First-principles data

| Compound | Symmetry | Theory | Formation energy [eV/atom] |
|---|---|---|---|
| ordered In0.25Ga0.75P0.25As0.75 | P3m1 | r²SCAN | -0.4 |
| InGeSbSe4 | R3m | rVV10 | -0.3 |